Calculated properties

crystal  symmetry  case  method  remark  result
Si_Hf near the o-Hf₀.₅Zr₀.₅O₂(100)/a-SiO₂ interface  -  distance into orthorhombic Hf₀.₅Zr₀.₅O₂ from interface 1: 4.5 Å, site with 7 O bonds  HSE06 hybrid DFT  one site in one model; this method missed its lab check; includes rebonding  configuration-coordinate difference ΔQ between the 0 and -2 charge states 7.6 amu^½ Å
GaAs (gallium(III) arsenide)  -  Bi_{Ga}, μ_tot(q = +2) = 0 μB, μ_tot(q = +1) = 1 μB  HSE06 hybrid DFT  -  configuration-coordinate difference ΔQ between the q = +2 and q = +1 equilibrium geometries 1.51 amu^½ Å; ΔR_max between charge states +2 and +1 0.06 Å
a-La₂O₃/a-HfO₂ interface with a nearby oxygen vacancy  -  1.3 Å from interface 1 in a-HfO₂, coordinated by 3 Hf and 1 La  HSE06 hybrid DFT  one site in one model; the glass itself may hold the carrier; not converged with the cell's size; this method missed its lab check; includes rebonding  configuration-coordinate difference ΔQ between the 0 and -2 charge states 19.9 amu^½ Å
AlN (aluminum nitride)  -  Hf_{Al}–V_{N} center, μ_tot(q = -1) = 1 μB, μ_tot(q = -2) = 0 μB  r2SCAN meta-GGA  -  configuration-coordinate difference ΔQ between the q = -1 and q = -2 equilibrium geometries 1.22 amu^½ Å; ΔR_max between charge states -1 and -2 0.10 Å
α-aluminum oxide  R3̄c  La_{Al}–V_{O} center, total spin moment of 0 μB in the +2 charge state and 1 μB in the +1 charge state, with a metastable structure in the +2 charge state  HSE06 hybrid DFT  -  configuration-coordinate difference ΔQ between the q = +2 and q = +1 equilibrium geometries 2.33 amu^½ Å; ΔR_max between charge states +2 and +1 0.19 Å
interstitial C near the interface of SiO2 on 4H-SiC(11-20)  -  0.7 Å into the 4H-SiC from interface 2, bonded to 1 C + 3 Si at charge +2, bonded to 1 C + 3 Si at charge -2  HSE06 hybrid DFT  one site in one model; a metastable level; includes a wider rearrangement of the stack; the defect moves or rebonds away from this site; not converged with the cell's size; this method missed its lab check; includes rebonding  configuration-coordinate difference ΔQ between the 0 and -1 charge states 12.6 amu^½ Å
bixbyite indium(III) oxide  Ia3̄  Zn_{In}, 6-fold O-coordinated In site, mean distance 2.19 Å, total magnetic moment 1 μB for q = 0 and 0 μB for q = -1, metastable configuration for q = 0  HSE06 hybrid DFT  the same atoms are lower as another defect  configuration-coordinate difference ΔQ between the q = 0 and q = -1 equilibrium geometries 2.50 amu^½ Å; ΔR_max between charge states 0 and -1 0.20 Å
BN (boron nitride)  F4̄3m  Bᵢ, μ_tot(q = +2) = 1 μB, μ_tot(q = +1) = 0 μB  HSE06 hybrid DFT  one charge is never the lowest (negative U)  configuration-coordinate difference ΔQ between the q = +2 and q = +1 equilibrium geometries 3.97 amu^½ Å; ΔR_max between charge states +2 and +1 0.88 Å
ordered Hf₀.₅Zr₀.₅O₂  Pc  Nᵢ, μ_tot(q = 0) = 1 μB, μ_tot(q = -1) = 0 μB  HISS  -  configuration-coordinate difference ΔQ between the q = 0 and q = -1 equilibrium geometries 5.35 amu^½ Å; ΔR_max between charge states 0 and -1 0.68 Å
cubic Y2O3  Ia-3  Cl on O's site, net spin 1 μB at charge 0 and 2 μB at charge -1  DD-r2SCAN  -  configuration-coordinate difference ΔQ between the q = 0 and q = -1 equilibrium geometries 2.82 amu^½ Å; ΔR_max between charge states 0 and -1 0.15 Å
GaN (gallium(III) nitride)  -  Cd_{Ga}–Zn_{Ga} center, total spin moment of 1 μB in the -1 charge state and 0 μB in the -2 charge state, with a metastable structure in the -2 charge state  HISS  the pair isn't bound at some charges  configuration-coordinate difference ΔQ between the q = -1 and q = -2 equilibrium geometries 1.64 amu^½ Å; ΔR_max between charge states -1 and -2 0.09 Å
Si (silicon)  -  Ga_{Si}–Zn_{Si} center, μ_tot(q = 0) = 1 μB, μ_tot(q = -1) = 0 μB  HISS  -  configuration-coordinate difference ΔQ between the q = 0 and q = -1 equilibrium geometries 1.32 amu^½ Å; ΔR_max between charge states 0 and -1 0.09 Å
quartz (silicon dioxide)  P3₂21  C_{O}–Kᵢ center, total spin moment of 1 μB in the +2 charge state and 2 μB in the +1 charge state, with a metastable structure in the +1 charge state  r2SCAN meta-GGA  it has rearranged away from the named sites  configuration-coordinate difference ΔQ between the q = +2 and q = +1 equilibrium geometries 8.10 amu^½ Å; ΔR_max between charge states +2 and +1 0.74 Å
C  Fd-3m  B on C's site next to interstitial H, net spin 0 μB at charge 0 and 1 μB at charge -1  r2SCAN meta-GGA  the pair isn't bound at some charges  configuration-coordinate difference ΔQ between the q = 0 and q = -1 equilibrium geometries 2.47 amu^½ Å; ΔR_max between charge states 0 and -1 1.19 Å
nitrogen substituting for oxygen near the interface of amorphous HfO₂ on amorphous InGaZn₄O₇  -  mixed Ga/In/Zn coordination (1/1/2), 1.9 Å inside a-InGaZn₄O₇ from interface 2  HSE06 hybrid DFT  one site in one model; one charge is only metastable; the glass itself may hold the carrier; includes a wider rearrangement of the stack; not converged with the cell's size; this method missed its lab check; includes rebonding  configuration-coordinate difference ΔQ between the +3 and +2 charge states 22.2 amu^½ Å
O interstitial near the Si(111) interface with SiO₂  -  d = 0.6 Å into Si from interface 1, 2-fold Si coordination for q = 0, 2-fold for q = -2  HSE06 hybrid DFT  one site in one model; one charge is only metastable; its depth differs with its charge; this method missed its lab check; includes rebonding  configuration-coordinate difference ΔQ between the 0 and -2 charge states 10.0 amu^½ Å
interstitial-type O defect near the interface of a monoclinic ZrO₂(001) layer on non-crystalline SiO₂  -  host a-SiO₂, depth from interface 1: 4.1 Å, bonded neighbors: 2 Si at q = 0, 2 Si at q = -2  HSE06 hybrid DFT  one site in one model; a metastable level; includes a wider rearrangement of the stack; the defect moves or rebonds away from this site; not converged with the cell's size; its depth differs with its charge; this method missed its lab check; includes rebonding  configuration-coordinate difference ΔQ between the -1 and -2 charge states 19.4 amu^½ Å
zinc-blende Si₀.₅Ge₀.₅  -  Hᵢ–Oᵢ center, ordered alloy, total magnetic moment 0 μB for q = +1 and 1 μB for q = 0, metastable configuration for q = 0  HISS  one charge is never the lowest (negative U); one charge would lose its carrier to a band; depends on the cell's size  configuration-coordinate difference ΔQ between the q = +1 and q = 0 equilibrium geometries 0.67 amu^½ Å; ΔR_max between charge states +1 and 0 0.04 Å
rutile (titania)  -  Re_{Ti}, total spin moment of 1 μB in the +2 charge state and 2 μB in the +1 charge state, with a metastable structure in the +1 charge state  HISS  depends on the cell's size  configuration-coordinate difference ΔQ between the q = +2 and q = +1 equilibrium geometries 1.89 amu^½ Å; ΔR_max between charge states +2 and +1 0.10 Å
β-silicon nitride  P6₃/m  Ge_{Si}–P_{Si} center, total spin moment of 0 μB in the -1 charge state and 1 μB in the -2 charge state, with a metastable structure in the -2 charge state  HISS  it has rearranged away from the named sites; one charge is never the lowest (negative U)  configuration-coordinate difference ΔQ between the q = -1 and q = -2 equilibrium geometries 2.67 amu^½ Å; ΔR_max between charge states -1 and -2 0.32 Å
monoclinic gallium(III) oxide  -  Zn_{Ga}–Hᵢ center, Ga site with 4 O ligands, mean bond length 1.84 Å, net spin moment 1 μB when the charge is +1 and 0 μB when it is 0  HSE06 hybrid DFT  -  configuration-coordinate difference ΔQ between the q = +1 and q = 0 equilibrium geometries 2.43 amu^½ Å; ΔR_max between charge states +1 and 0 0.24 Å
MgO  Fm-3m  vacancy of O, net spin 1 μB at charge +1 and 0 μB at charge 0  HISS  -  configuration-coordinate difference ΔQ between the q = +1 and q = 0 equilibrium geometries 1.33 amu^½ Å; ΔR_max between charge states +1 and 0 0.09 Å
Ge (germanium)  -  Al_{Ge}–In_{Ge} center, μ_tot(q = -1) = 1 μB, μ_tot(q = -2) = 0 μB  DD-r2SCAN  the pair isn't bound at some charges  configuration-coordinate difference ΔQ between the q = -1 and q = -2 equilibrium geometries 2.20 amu^½ Å; ΔR_max between charge states -1 and -2 0.10 Å
CdTe (cadmium telluride)  -  Ag_{Cd}, μ_tot(q = 0) = 1 μB, μ_tot(q = -1) = 0 μB  HSE06 hybrid DFT  -  configuration-coordinate difference ΔQ between the q = 0 and q = -1 equilibrium geometries 2.11 amu^½ Å; ΔR_max between charge states 0 and -1 0.06 Å